* Pt2ZnNb [P4/mmm, No. 123]: LDA (VWN) (remark: doubtful: it includes the strain energy of another functional's geometry) formation energy referenced to the P4/mmm phases of NbPt and ZnPt 267.7 meV per atom